{"compound": "C14H14N4O6", "space_group": "P-1", "system": "under 6 GPa", "method": "rVV10", "lowest optical phonon frequency at Γ (imaginary shown as negative) [cm⁻¹]": 50.90}
{"compound": "Ca2AuP", "space_group": "R3m", "method": "r²SCAN", "E_form [eV atom⁻¹]": -1.01}